Calculated properties

cooperite (platinum(II) sulfide) was studied in r²SCAN+rVV10, where its magnetic moment equals 0.00 μB/atom.